Computed values

## Cu<sub>5</sub>Zr (space group No. 191), substitutional Hf on the Zr site (HfZr), 1 out of 6
OFR2 results
density of states within about 0.4 eV of the Fermi level: 0.692 states/eV per atom